{"formula": "BaCaCu2Si2", "sg": "P-3m1", "xc": "MACE-MPA-0 (machine-learned potential)", "bulk modulus [GPa]": 48}
{"formula": "hexagonal Ta₄AuC₂P", "sg": "P6̄m2", "xc": "DFT-PBEsol", "energy of formation [eV/atom]": -0.68}
{"formula": "CaMn2As2", "sg": "P-3m1", "case": "+1% biaxial strain in the (0001) plane", "xc": "MS2", "remark": "not the ground state; doubtful: the run may have ended in a false, metastable or unconverged electronic or spin state", "net moment [μB/atom]": 0.82}
{"formula": "orthorhombic BTeF", "sg": "Amm2", "xc": "r2SCAN+D3(BJ)", "lowest optical phonon at the zone centre (negative if imaginary) [cm⁻¹]": 58.41}
{"formula": "SbRh3", "sg": "Pm-3m", "case": "+2.4% biaxial strain in the (001) plane", "xc": "OFR2", "volume [Å³/atom]": 15.3}
{"formula": "MgZr3N", "sg": "Pmmm", "xc": "PET-OMAD-S (machine-learned potential)", "bulk modulus [GPa]": 94}
{"formula": "orthorhombic Sr₂TaNO₃", "sg": "Cmcm", "xc": "MACE-MPA-0 (machine-learned potential)", "remark": "without LO-TO splitting", "top optical phonon [cm-1]": 938}
{"formula": "trigonal NiAuAgIn₂", "sg": "P3m1", "xc": "DFT-PBEsol", "elastic constant C33 [GPa]": 173.6, "elastic constant C44 [GPa]": 33.95, "Poisson's ratio (Hill average)": 0.389, "longitudinal speed of sound in a polycrystal [km/s]": 3.618, "transverse speed of sound in a polycrystal [km/s]": 1.544, "elastic Debye temperature [K]": 196.1}